Computed values

Q: What does HSE06 give for the (111) surface of MgPt3 in Pm-3m (6.8 Å film)?
A: The computed band gap E_g is 0.00 eV.

Task: estimate the PBEsol result for the (1 1 0) La5As4S surface in I4/mmm, No. 139 (6.1 Å thick film).
Answer: computed band gap E_g 0.00 eV